Calculated properties

## α-cristobalite SiO2(101) slab bearing 4.9 single silanols (≡Si-OH) per square nanometer of surface, band of the Si-O stretch of OH bonded to Si (mixed with the motion of the slab's own bonds; the lower in wavenumber of 2 such; one mode per cell) at the reacting site before the step O-HfCl3* + MeNH2 → O-HfCl2(NHMe)* + HCl (earlier: HfCl4 binds at O-H and loses Cl as HCl), A_cell = 1.6 nm²
r2SCAN+rVV10 results
remark: not checked against measurements
infrared intensity (per cell, field normal to the surface): 38 km/mol